DFT results

Formula; Symmetry; Method; Energy of mixing ΔE_mix (reference states: LiNbO₃ and LiTaO₃, both in space group R3c) [meV/atom]
Li2TaNbO6; R3; MACE-MPA-0 (machine-learned potential); -5.426